formula  system  functional  remark  thermochemical threshold energy at 0 K [eV]
dissociative electron attachment to gas-phase SiCl3(NiPr2) yielding SiCl2(NiPr2)⁻ + Cl  -  r²SCAN-D4//ωB97X-D3(BJ)  not checked against measurements  2.51
EI fragmentation GeF(OH) + e⁻ → [OH]⁺ + GeF + 2e⁻ (gas phase)  -  PBE0-D3(BJ)//ωB97X-D3(BJ)  not checked against measurements  17.45
the gas-phase dissociative electron attachment e⁻ + GaMeBr2 → GaMeBr + Br⁻  -  ωB97M-V//ωB97X-D3(BJ)  not checked against measurements  0.46
gas-phase electron-impact dissociative ionization e + BCl(PH3) → BCl⁺ + PH3 + 2e  -  B2GP-PLYP-D3(BJ)//ωB97X-D3(BJ)  not checked against measurements; a ground state's spin is unsure; the neutral has a lower form  9.78
the gas-phase ion-pair formation e⁻ + GeCl3(NiPr2) → GeCl2(NiPr2)⁺ + Cl⁻ + e⁻  -  ωB97M-V//ωB97X-D3(BJ)  not checked against measurements  7.29
dissociative electron attachment to gas-phase GeHBr3 yielding GeHBr2⁻ + Br  -  ωB97M-V//ωB97X-D3(BJ)  not checked against measurements  0.04
gas-phase ion-pair formation e⁻ + Nb(O)Me3 → NbMe3⁺ + O⁻ + e⁻  -  ωB97M-V//ωB97X-D3(BJ)  not checked against measurements; unsure, as CCSD(T) disagrees  12.89
gas-phase dissociative electron attachment e⁻ + MoO(NMe2)2 → Mo(NMe2)2 + O⁻  -  PBE0-D3(BJ)//ωB97X-D3(BJ)  not checked against measurements  5.05
gas-phase dissociative ionization e⁻ + Co(MeCp) → Co + MeCp⁺ + 2 e⁻  -  B2GP-PLYP-D3(BJ)//ωB97X-D3(BJ)  not checked against measurements; a ground state's spin is unsure  10.72
the gas-phase ion-pair formation e⁻ + nPrCHO → CH3CH2CHCHO⁺ (rearranged) + H⁻ + e⁻  parent molecule: butanal  CCSD(T)//ωB97X-D3(BJ)  not checked against measurements  10.01
gas-phase dissociative electron attachment e⁻ + SnMe3(SiMe3) → SnMe3⁻ + SiMe3  -  r²SCAN-D4//ωB97X-D3(BJ)  not checked against measurements  1.19
polar dissociation of an isolated SeH(SiH3) molecule to Se(SiH3)⁺ and H⁻ by electron impact  -  B2GP-PLYP-D3(BJ)//ωB97X-D3(BJ)  not checked against measurements  11.70
gas-phase ion-pair formation e⁻ + SnF4(PMe3) → SnF4⁻ + PMe3⁺ + e⁻  -  B2GP-PLYP-D3(BJ)//ωB97X-D3(BJ)  not checked against measurements  6.72
gas-phase dissociative electron attachment e⁻ + InHMeCl → InHMe⁻ + Cl  -  ωB97M-V//ωB97X-D3(BJ)  not checked against measurements  3.03
electron-impact dissociative attachment of CF3CH2CHF2 gas forming CF3CH2CHF and F⁻  parent molecule: 1,1,1,3,3-pentafluoropropane  ωB97M-V//ωB97X-D3(BJ)  not checked against measurements  1.77
gas-phase dissociative electron attachment e⁻ + Zn(Me-amd)2 → Zn(Me-amd)⁻ (rearranged) + Me-amd  Me-amd: N,N'-dimethylacetamidinato  B2GP-PLYP-D3(BJ)//ωB97X-D3(BJ)  not checked against measurements  2.49
the gas-phase dissociative electron attachment e⁻ + SnMe3(OSiH3) → SnMe2(OSiH3)⁻ + CH3  -  r²SCAN-D4//ωB97X-D3(BJ)  not checked against measurements  0.53
gas-phase dissociative electron attachment e⁻ + GaMe2(nBu) → GaMe2⁻ + nBu  -  r²SCAN-D4//ωB97X-D3(BJ)  not checked against measurements  1.92
polar dissociation of an isolated SiH2FCl molecule to SiHFCl⁺ and H⁻ by electron impact  -  PBE0-D3(BJ)//ωB97X-D3(BJ)  not checked against measurements  11.33
the gas-phase dissociative electron attachment e⁻ + SiMe3(vinyl) → SiMe3 + C2H3⁻  -  r²SCAN-D4//ωB97X-D3(BJ)  not checked against measurements  3.49
gas-phase ion-pair formation e⁻ + ZnEt(NMe2) → Zn(NMe2)⁻ + C2H5⁺ + e⁻  -  ωB97M-V//ωB97X-D3(BJ)  not checked against measurements  9.56
the gas-phase ion-pair formation e⁻ + dmbd → CH3C(CH2)CCH2⁺ + CH3⁻ + e⁻  parent molecule: 2,3-dimethyl-1,3-butadiene  B2GP-PLYP-D3(BJ)//ωB97X-D3(BJ)  not checked against measurements  11.04
the gas-phase ion-pair formation e⁻ + SiF2(NEtMe) → SiF(NEtMe)⁺ + F⁻ + e⁻  -  PBE0-D3(BJ)//ωB97X-D3(BJ)  not checked against measurements  9.82
electron-impact dissociative attachment of SiFClI gas forming SiClI and F⁻  -  CCSD(T)//ωB97X-D3(BJ)  not checked against measurements  1.33
gas-phase ion-pair formation e⁻ + AlMe(OMe)2 → AlMe(OMe)⁺ + OCH3⁻ + e⁻  -  B2GP-PLYP-D3(BJ)//ωB97X-D3(BJ)  not checked against measurements  9.75
gas-phase dissociative ionization e⁻ + GeMe3(CF3) → GeMe3⁺ + CF3 + 2 e⁻  -  B2GP-PLYP-D3(BJ)//ωB97X-D3(BJ)  not checked against measurements  9.77
gas-phase ion-pair formation e⁻ + GeH(NMe2) → Ge(NMe2)⁺ + H⁻ + e⁻  -  CCSD(T)//ωB97X-D3(BJ)  not checked against measurements  8.69
dissociative electron attachment to gas-phase MgHCl yielding MgCl⁻ + H  -  B2GP-PLYP-D3(BJ)//ωB97X-D3(BJ)  not checked against measurements  1.34
e + PI2 → I + PI+ + 2e (dissociative ionization, gas phase)  -  PBE0-D3(BJ)//ωB97X-D3(BJ)  not checked against measurements  10.82
gas-phase dissociative ionization e⁻ + InMe2(NC4H8) → InMe(NC4H8)⁺ + CH3 + 2 e⁻  ligand: pyrrolidino  PBE0-D3(BJ)//ωB97X-D3(BJ)  not checked against measurements  8.63
the gas-phase dissociative electron attachment e⁻ + SeO2(OH) → SeO2 + OH⁻  -  CCSD(T)//ωB97X-D3(BJ)  not checked against measurements  -0.85
dissociative electron attachment to gas-phase PF2Cl yielding PFCl⁻ + F  -  CCSD(T)//ωB97X-D3(BJ)  not checked against measurements  4.10